With r2SCAN, we obtain for CaMg2AsN (P4/mmm) a quadrupole coupling size (Mg) of 24.1 MHz, a highest NQR line (Mg) of 7.23 MHz, a field gradient Vzz (As) of 13.9 ×10²¹ V/m², a field gradient's asymmetry (As) of 0.00, a quadrupole coupling size (As) of 104 MHz and a highest NQR line (As) of 52.2 MHz.
With r2SCAN, we obtain for Ba3ZnRu2O9 (P-3m1) a shear modulus of 73.0 GPa, a Young's modulus of 189 GPa, a Poisson ratio of 0.29, a density of 6.97 g/cm³, a hydrostatic bulk modulus of 150 GPa and a universal anisotropy index of 0.48.
With r2SCAN, we obtain for Fe3S8 (R-3) a mean Bader basin volume (Fe) of 9.2 Å³ and a mean Bader basin volume (S) of 17.2 Å³.
With r²SCAN+rVV10, we obtain for C12H8Hg2I4N6 (P-1) an elastic constant (C44) of 6.5 GPa, an elastic constant (C55) of 6.9 GPa, an elastic constant (C66) of 4.6 GPa, an elastic constant (C14) of 0.4 GPa, an elastic constant (C15) of 0.1 GPa and an elastic constant (C16) of -1.1 GPa.
Calculations on Cs4Na2BiAs (P-6m2) with r²SCAN+rVV10 yield an electrons per atom (filled shells, Cs 5p) of 6.0, a band centre from the valence band top (filled shells, Cs 5p) of -9.68 eV, an electrons per atom (filled shells, Bi 6s) of 1.8, a band centre from the valence band top (filled shells, Bi 6s) of -8.94 eV, an electrons per atom (filled shells, Bi 6p) of 4.7 and a band centre from the valence band top (filled shells, Bi 6p) of -0.37 eV.
Calculations on TiNi5Sb (P4/mmm) with r2SCAN yield a mean Bader basin volume (Ti) of 8.8 Å³, a mean Bader basin volume (Ni) of 12.6 Å³ and a mean Bader basin volume (Sb) of 20.7 Å³.
With r2SCAN, we obtain for Nb3C2P (P6_3/mmc) a mean Bader basin volume (Nb) of 11.7 Å³, a mean Bader basin volume (C) of 11.8 Å³ and a mean Bader basin volume (P) of 17.9 Å³.
Calculations on Cs2MgPu2S6 (C2/m) with r²SCAN+rVV10 yield a magnetisation of 0.28 T.
Calculations on C4H6N4O2 (Cmcm) with r²SCAN+rVV10 yield a quadrupole coupling size (N) of 4.50 MHz and a highest NQR line (N) of 3.70 MHz.
With r²SCAN+U+rVV10, we obtain for NaTl3MnCl6 (R-3c) a mean spins with what they induce (Mn) of 5 μB.
With r²SCAN+rVV10, we obtain for C4H12N2O13Si6 (C2/c) a hole mass (along b) of 6.7 m_e and a hole mass (at 6° from a) of 14 m_e.
Calculations on Ca3RhBi3 (C2/m) with r²SCAN+rVV10 yield an energy of formation of -0.75 eV/atom.